Calculated properties

crystal  space group  system  method  r_min(Sb–Zn), charge state q = -1 [Å]  Sb dopant offset from the lattice site at q = -1 [Å]
MgZn3Se4  P-43m, #215  Sb_Zn center, atomically ordered alloy  r2SCAN  2.64  0.80